DFT results

| Crystal | Space group | Case | Method | Density of states within about 0.2 eV of the Fermi level [states/eV per atom] |
|---|---|---|---|---|
| (10-11) Pt2B surface | P63/mmc | 9.8 Å thick film | r2SCAN | 0.335 |